{"formula": "hexagonal Sr-Ru-Ga compound Sr₂RuGa₃", "sg": "P6₃/mmc", "xc": "PET-OMAD-S (machine-learned potential)", "shear modulus (Hill average) [GPa]": 30.02, "Young's modulus (Hill average) [GPa]": 75.46, "elastic constant C11 [GPa]": 72.91, "elastic constant C12 [GPa]": 22.56, "elastic constant C13 [GPa]": 48.26, "elastic constant C33 [GPa]": 117.8}
{"formula": "rhombohedral ordered Zn₀.₇₅Cd₀.₂₅O₂", "sg": "R-3", "xc": "MACE-MPA-0 (machine-learned potential)", "shear modulus (Hill average) [GPa]": 44.31, "Young's modulus (Hill average) [GPa]": 119.4, "highest zone-centre vibration of the computed cell [cm⁻¹]": 737.7, "energy of mixing from ZnO2 and CdO2 in the Pa-3 structure [meV/atom]": 14.40, "Poisson's ratio (Hill average)": 0.348, "longitudinal speed of sound in a polycrystal [km/s]": 5.850}
{"formula": "orthorhombic ordered HgS₀.₂₅Se₀.₇₅", "sg": "Amm2", "xc": "DFT-PBEsol", "shear modulus (Hill average) [GPa]": 14.15, "Young's modulus (Hill average) [GPa]": 38.98, "Poisson's ratio (Hill average)": 0.378, "longitudinal speed of sound in a polycrystal [km/s]": 3.022, "transverse speed of sound in a polycrystal [km/s]": 1.339, "elastic Debye temperature [K]": 147.8}
{"formula": "orthorhombic Ag1 La1 S1 Sr1 Te2", "sg": "Cmcm", "xc": "PET-MAD-S 1.6+D3(BJ) (machine-learned potential)", "shear modulus (Hill average) [GPa]": 26.89, "Young's modulus (Hill average) [GPa]": 67.58, "Poisson's ratio (Hill average)": 0.257, "longitudinal speed of sound in a polycrystal [km/s]": 3.721, "transverse speed of sound in a polycrystal [km/s]": 2.129, "elastic Debye temperature [K]": 229.2}
{"formula": "monoclinic C1 Ge3 Si3 Sn1", "sg": "Pm", "xc": "SevenNet-l3i5 (machine-learned potential)", "shear modulus (Hill average) [GPa]": 32.12, "Young's modulus (Hill average) [GPa]": 84.12, "highest zone-centre vibration of the computed cell [cm⁻¹]": 712.5, "energy of mixing from Ge4Si3C and Sn4Si3C in the R3m structure [meV/atom]": -14.58, "Poisson's ratio (Hill average)": 0.309, "Vickers hardness (empirical estimate) [GPa]": 4.851}
{"formula": "tetragonal scandium gallium oxide (Sc₄Ga₂O)", "sg": "I4/mmm", "xc": "SevenNet-l3i5 (machine-learned potential)", "shear modulus (Hill average) [GPa]": 25.97, "Young's modulus (Hill average) [GPa]": 70.87, "elastic constant C11 [GPa]": 167.1, "elastic constant C12 [GPa]": 77.04, "elastic constant C13 [GPa]": 59.38, "elastic constant C33 [GPa]": 97.04}
{"formula": "trigonal Zr-Ta-W compound ZrTa₃W₈", "sg": "P3m1", "xc": "PET-OMat-S (machine-learned potential)", "shear modulus (Hill average) [GPa]": 67.03, "Young's modulus (Hill average) [GPa]": 182.9, "highest zone-centre vibration of the computed cell [cm⁻¹]": 278.2, "energy of mixing from TaW2 and ZrW2 in the P63/mmc structure [meV/atom]": 1.236, "Poisson's ratio (Hill average)": 0.364, "longitudinal speed of sound in a polycrystal [km/s]": 4.387}
{"formula": "monoclinic Hf-Ir-Pd compound Hf₂IrPd", "sg": "C2/m", "xc": "SevenNet-0 (machine-learned potential)", "shear modulus (Hill average) [GPa]": 24.50, "Young's modulus (Hill average) [GPa]": 69.40, "Poisson's ratio (Hill average)": 0.416, "longitudinal speed of sound in a polycrystal [km/s]": 3.421, "transverse speed of sound in a polycrystal [km/s]": 1.294, "elastic Debye temperature [K]": 164.9}
{"formula": "BaSr3Cu2Si4O14", "sg": "Cm", "xc": "MACE-MPA-0 (machine-learned potential)", "shear modulus (Hill average) [GPa]": 36.88, "Young's modulus (Hill average) [GPa]": 96.43, "highest zone-centre vibration of the computed cell [cm⁻¹]": 944.2, "energy of mixing from Ba2CuSi2O7 and Sr2CuSi2O7 in the P-421m structure [meV/atom]": -0.479, "Poisson's ratio (Hill average)": 0.307, "longitudinal speed of sound in a polycrystal [km/s]": 5.718}
{"formula": "tetragonal B4 Ga3 P7", "sg": "I-4m2", "xc": "PET-OMat-S (machine-learned potential)", "shear modulus (Hill average) [GPa]": 79.97, "Young's modulus (Hill average) [GPa]": 194.6, "elastic constant C11 [GPa]": 223.2, "elastic constant C12 [GPa]": 40.40, "elastic constant C13 [GPa]": 71.27, "elastic constant C33 [GPa]": 219.5}
{"formula": "rhombohedral potassium magnesium cadmium arsenide (KMg₂Cd₂As₃)", "sg": "R-3m", "xc": "DFT-PBEsol", "shear modulus (Hill average) [GPa]": 24.37, "Young's modulus (Hill average) [GPa]": 60.22, "elastic constant C11 [GPa]": 89.69, "elastic constant C12 [GPa]": 33.38, "elastic constant C13 [GPa]": 14.81, "elastic constant C33 [GPa]": 53.63}
{"formula": "monoclinic ordered In₀.₆Ga₀.₄P₀.₆Sb₀.₄", "sg": "Cm", "xc": "PET-OMat-S (machine-learned potential)", "shear modulus (Hill average) [GPa]": 29.06, "Young's modulus (Hill average) [GPa]": 73.28, "Poisson's ratio (Hill average)": 0.261, "Vickers hardness (empirical estimate) [GPa]": 4.388, "longitudinal speed of sound in a polycrystal [km/s]": 4.265, "transverse speed of sound in a polycrystal [km/s]": 2.425}
{"formula": "MgCdO2", "sg": "Pmmn", "xc": "DFT-PBEsol", "shear modulus (Hill average) [GPa]": 70.88, "Young's modulus (Hill average) [GPa]": 183.5, "Poisson's ratio (Hill average)": 0.295, "longitudinal speed of sound in a polycrystal [km/s]": 6.247, "transverse speed of sound in a polycrystal [km/s]": 3.371}
{"formula": "Ni4Al", "sg": "I4/m", "xc": "EAM (force field)", "shear modulus (Hill average) [GPa]": 65.56, "Young's modulus (Hill average) [GPa]": 174.5, "elastic constant C11 [GPa]": 240.7, "elastic constant C12 [GPa]": 115.7, "elastic constant C13 [GPa]": 155.9, "elastic constant C33 [GPa]": 209.7}
{"formula": "RbKAgAs", "sg": "P21/m", "xc": "MACE-MPA-0 (machine-learned potential)", "shear modulus (Hill average) [GPa]": 8.65, "Young's modulus (Hill average) [GPa]": 22.52, "Poisson's ratio (Hill average)": 0.302, "longitudinal speed of sound in a polycrystal [km/s]": 2.765, "transverse speed of sound in a polycrystal [km/s]": 1.473, "elastic Debye temperature [K]": 154.3}
{"formula": "tetragonal Ge1 Mn2 N1 V1", "sg": "I4/mcm", "xc": "PET-OMat-S (machine-learned potential)", "shear modulus (Hill average) [GPa]": 72.87, "Young's modulus (Hill average) [GPa]": 184.7, "elastic constant C11 [GPa]": 277.5, "elastic constant C12 [GPa]": 72.83, "elastic constant C13 [GPa]": 57.19, "elastic constant C33 [GPa]": 261.2}